DFT results

rhombohedral Bi3Sr3Ba4KTe3 in R3 / HSE06 hybrid DFT / calculated least direct gap: 1.77 eV / calculated band gap with spin-orbit coupling: 1.30 eV
hexagonal cesium sulfide in P6_3/mmc / HSE06+D3 / calculated least direct gap: 3.15 eV / calculated band gap with spin-orbit coupling: 3.00 eV / density: 3.90 g/cm³ / energy above competing phases: 211 meV/atom [measured: Cs2S (Pnma): density 4.19 g/cm³ (direct density measurement)]
monoclinic Cu2TeSe2 in C2 / HSE06 hybrid DFT / calculated least direct gap: 1.00 eV / calculated band gap with spin-orbit coupling: 0.36 eV
monoclinic Al2YLaO6 in P2_1/m / HSE06 hybrid DFT / calculated least direct gap: 6.10 eV
PbCoMnF6 in P312 / HSE06 hybrid DFT / calculated least direct gap: 4.93 eV / density: 5.25 g/cm³ / energy above competing phases: 9 meV/atom
rhombohedral AlCaNaTeO6 in R3 / HSE06 hybrid DFT / calculated least direct gap: 4.29 eV / density: 4.90 g/cm³ / energy above competing phases: 59 meV/atom
BaSr2Be2O3TeSe in R3 / HSE06 hybrid DFT / calculated least direct gap: 3.55 eV / density: 4.32 g/cm³
triclinic Nb11Ga2O18 in P-1 / HSE06 hybrid DFT / calculated least direct gap: 0.62 eV